First-principles data

monoclinic magnesium fluorozirconate (C2/m)
functional: r2SCAN
E_f: -3.97 eV/atom

Ta3W3N4 (P4mm)
functional: r2SCAN
E_f: -0.76 eV/atom

AuPd4In (P3m1)
functional: HSE06
E_f: -0.18 eV/atom

cubic InPdLi2 (F-43m)
functional: r2SCAN
E_f: -0.52 eV/atom